Computed values

At the r²SCAN level, La4AgAu3 (space group Pmm2) shows a nearest neighbours (Ag–Au) of 3.07 Å, a nearest neighbours (Au–Au) of 3.14 Å, a nearest neighbours (La–Au) of 3.17 Å and a nearest neighbours (La–Ag) of 3.20 Å.